Task: estimate the r2SCAN+rVV10 result for a neutral Ca atom on Ga's site in H-covered GaN(0001) surface with (2×2) periodicity and N adatoms (periodic surface cell, 1.05 nm²) (remark: includes a rearrangement of the surface; the polar slab has an unscreened field).
Answer: Bader charge of the Ca atom (in the top atomic layer (a covered site)) 1.49 e